Simulation summary

When Hf2SnC (space group R3m) is calculated with r2SCAN, the average Hf Bader charge is 1.60 e, the average Sn Bader charge is -0.94 e and the average C Bader charge is -2.26 e.
We ran r2SCAN on LaCuAu3 (space group Cmcm) and found that its average La Bader charge is 1.75 e, its average Cu Bader charge is 0.14 e and its average Au Bader charge is -0.63 e.
We ran r2SCAN on Zr4GeSb (space group P4/mcc) and found that its average Zr Bader charge is 0.78 e, its average Ge Bader charge is -1.70 e and its average Sb Bader charge is -1.42 e.
We ran r²SCAN+U on MnScInF6 (space group P312) and found that its average Mn Bader charge is 1.65 e, its average Sc Bader charge is 2.24 e, its average In Bader charge is 0.98 e and its average F Bader charge is -0.81 e.
When Ni2In-type Rb2S (space group P63/mmc) is calculated with r²SCAN+rVV10, the average Rb Bader charge is 0.76 e and the average S Bader charge is -1.53 e.
When CuMn2(AsO4)2 (space group P-1) is calculated with r²SCAN+U, the average Cu Bader charge is 1.24 e, the average Mn Bader charge is 1.59 e, the average As Bader charge is 2.82 e and the average O Bader charge is -1.26 e.
When La4IrCu3 (space group Pmm2) is calculated with r2SCAN, the average La Bader charge is 1.22 e, the average Ir Bader charge is -1.76 e and the average Cu Bader charge is -1.04 e.
We ran r²SCAN+rVV10 on Cs2WS4 (space group Pnma) and found that its average Cs Bader charge is 0.83 e, its average W Bader charge is 1.82 e and its average S Bader charge is -0.87 e.